Simulation summary

Calculations on an isolated Mn adatom on Cu(111) under 1.5% biaxial tensile strain with r²SCAN+rVV10 yield a nearest-neighbor Cu distance at the saddle point of the minimum-barrier hop of 2.41 Å, a perpendicular height at the transition state for the most favourable hop, referenced to the clean surface's highest atom of 1.93 Å, a net atomic charge from Bader analysis at the saddle of the easiest hop of 0.57 e and a magnitude of the Hirshfeld atomic spin population N↑ − N↓ of the adatom at the easiest hop's saddle point of 4.87 μB.
With RPBE on r²SCAN geometries, we obtain for the recoil ejection of MoS from the surface of initially clean Mo(100) with 7.6 S atoms added per nm² (MoS kicked as a unit along the outward surface normal, shared ligands included, bound by 9 Mo-Mo, 3 Mo-S and 4 S-Mo bonds, Mo 1.25 Å below the topmost atom, 0.79 nm² supercell, T = 0 K) (remark: the same calculation in r2SCAN missed its lab check on differences between elements' cohesive energies) an unrelaxed removal energy of neutral MoS (all atoms fixed) of 8.35 eV.
Calculations on one impact of a neutral 25 eV Ar atom on SiO2 α-quartz (0001) surface with 9.7 geminal SiOH per square nanometre after addition of 2.8 HF per square nanometre (incident normal to the surface, aimed at a point 0.1 Å from the highest Si atom, on a line 1.57 Å from H 1.6 Å above the top and 1.78 Å from O 1.6 Å above the top, slab at 0 K, depths below the host's highest atom, with negative values above it) with r²SCAN molecular dynamics (remark: the total energy wasn't well conserved; one trajectory, not a mean) yield an E_kin,proj(t = 1.2 fs) of 25.02 eV, an E_kin,proj(t = 7.1 fs) of 24.93 eV, an E_kin,proj(t = 13 fs) of 24.33 eV, an E_kin,proj(t = 19 fs) of 22.64 eV, an E_kin,proj(t = 25.2 fs) of 20.75 eV and an E_kin,proj(t = 31.6 fs) of 16.98 eV.
With HSE06, we obtain for vanadium incorporated on the Zn sublattice in wurtzite zinc oxide (space group P63mc, hexagonal) (charge +1, spin 1, about C3v symmetry, nucleus: Zn with 4 O at 1.95 to 2.04 Å, 3.22 Å from the atom with the most spin, mean of 3 alike) (remark: the isotropic part lacks core polarization) a ⁶⁷Zn principal hyperfine coupling constant (smallest in magnitude) of 2.18 MHz, an intermediate-magnitude principal value of the ⁶⁷Zn hyperfine tensor of 2.27 MHz and a largest-magnitude principal value of the ⁶⁷Zn hyperfine tensor of 2.85 MHz.
Calculations on Ga grain-boundary diffusion in the (10-12)[1-210] symmetric tilt GB of HCP Ru with r2SCAN (remark: this method missed its lab check; may depend on the cell's width) yield a migration activation energy E_m of interstitial(cy) Ga parallel to [10-1-1] of 1.71 eV.
With RPBE//r²SCAN+rVV10, we obtain for the reaction N-Ta(NtBu)(NEt2)2* + NH2 → N-Ta(NtBu)(NEt2)(NEtCHMe)* + NH3 (hydrogen abstraction by a radical; following N-H* + Ta(NtBu)(NEt2)3 → N-Ta(NtBu)(NEt2)2* + HNEt2; the grafted Ta is bonded to one N of the surface) on θ-TaN(0001), with a full layer of NH in the places of the next N (0.89 nm² cell) (remark: not checked against measurements; its electronic state is in doubt) a desorption energy of the gaseous product of -0.06 eV.
Calculations on a shorted capacitor of wurtzite ZnO (0001) between N-ended TiN(111) electrodes (8 cation planes thick, rock-salt TiN strained to fit the film, single domain) with r²SCAN+rVV10 (remark: this method missed its lab check; an electrode reconstructed; an interface reacted; includes any change in the interface's bonding) yield a change in the interfacial barrier E_C − E_F on ferroelectric switching (P away from minus toward the electrode) of 0.32 eV and an eff. screening length of 0.017 Å.
With r2SCAN, we obtain for a periodically ordered alloy containing 1 As_P per 8 P lattice sites in indium phosphide (InP) (space group F-43m, cubic) (electrically neutral F-43m cell of In8P7As, tensile test along [111], fully relaxed apart from the imposed strain) a stored elastic energy at 15% elongation of 169.5 meV/atom, a stored elastic energy at 16.4% elongation of 195.3 meV/atom, a stored elastic energy at 17.5% elongation of 217.2 meV/atom, a stored elastic energy at 18.8% elongation of 240.7 meV/atom and a stored elastic energy at 20% elongation of 263.1 meV/atom.
Calculations on an unsupported w-AlN(0001) film (P6_3mc, 7 cation layers) (2×2 periodicity with 3 × (OH⁻ on the positive-polarization face + H⁺ on the negative-polarization face), La_Al doping of 1 per 33 Å² cell in the outermost cation layer at the negative-polarization face) with one-shot HSE06 on r²SCAN+rVV10 orbitals and geometries (remark: the same calculation in r2SCAN+rVV10 missed its lab check; includes a lasting rearrangement of the host) yield a segregation energy relative to the film center (negative if favorable) of -2.182 eV per La.
With HSE06 ΔSCF on r²SCAN+rVV10 geometries, we obtain for a C atom (in C4H10Ga; bonded to 3 H and C; one of 2 alike) of the adsorbed product of the step O-H* + GaEt3 → O-GaEt2* + C2H6 on SnO2(110) (rutile), hydroxylated, with 4.7 terminal OH/nm² and 4.7 bridging OH/nm² (surface concentration Γ = 0.78 nm⁻²) (remark: its lab check passed, but had no case like this; the product may have lower forms) a C 1s BE (vs. E_vac of the adsorbate-free surface, one-point calibration to experiment) of 289.51 eV.
With harmonic transition-state theory on RPBE//rev-vdW-DF2, we obtain for the reaction Al(N(CH3)2)F2* → AlF2* + N(CH3)2* on Al-terminated NiAl(100) a decadic logarithm of the forward rate coefficient in s⁻¹ at 200 °C of 5.9, a decadic logarithm of the forward rate coefficient in s⁻¹ at 300 °C of 7.3, a decadic logarithm of the forward rate coefficient in s⁻¹ at 400 °C of 8.3, a log10 of the reverse reaction rate per site in s⁻¹ at unit coverages and 300 °C of 8.2 and a log10 of the reactive sticking probability at 300 °C of 0.0.
With r²SCAN-D4//ωB97X-D3(BJ), we obtain for the gas-phase ion-pair formation e⁻ + PdH(hfac) → Pd(hfac)⁺ + H⁻ + e⁻ (hfac: hexafluoroacetylacetonato) (remark: not checked against measurements) a thermochemical threshold E_th(0 K) of 10.01 eV.
Calculations on C on B's site next to a vacancy of B in h-BN (space group P63/mmc) (at the measured lattice, charge 0, spin 1, about Cs symmetry) with r²SCAN on HSE06 geometries (remark: not fully relaxed) yield a total spin population on the B atoms of 0.02 electrons, a total spin population on the C atoms of -0.01 electrons and a total spin population on the N atoms of 1.99 electrons.
With LAK on r²SCAN geometries, we obtain for an O atom (of a hydroxyl; neighbours Ga at 1.84 Å (which has 4 O), Ga at 1.93 Å (5 O); H at 1.008 Å; 1.01 Å from the defect) at interstitial H (charge +1; as a hydroxyl; nearest metals Ga at 2.3 Å, Ga at 2.5 Å, Ga at 2.5 Å, Ga at 2.7 Å and Zn at 2.8 Å) in amorphous gallium zinc oxide with an atomic Ga:Zn ratio of 2:1 (remark: such values missed their lab check; a learned potential made the glass; includes a lasting rearrangement of the glass) a ¹⁷O quadrupole coupling C_Q (eQV_zz/h) of 6.10 MHz and an EFG tensor asymmetry of 0.52.
With DD-RSH-CAM, we obtain for Rh incorporated on the Ti sublattice in ordered PbZr0.5Ti0.5O3 (space group R3m, rhombohedral) (remark: less sure for a partly filled d or f shell; the carriers may be the host's own; a charge may not be stable) a transition level ε(-1/-2) measured from the VBM of 3.31 eV, a transition level ε(-1/-2) measured down from the CBM of 1.10 eV, a transition level ε(-2/-3) measured from the VBM of 3.97 eV and a transition level ε(-2/-3) measured down from the CBM of 0.45 eV.
With rev-vdW-DF2, we obtain for an adlayer of CHC on Al-terminated Ni2Al3(10-11) (1.21 nm² cell) (remark: not checked against measurements; at best metastable in rev-vdW-DF2) an adlayer formation energy per adsorbate at 7.4/nm², with gaseous CH4 and H2 as reference states of 3.39 eV and an adlayer formation energy per adsorbate at 8.3/nm², with gaseous CH4 and H2 as reference states of 3.51 eV.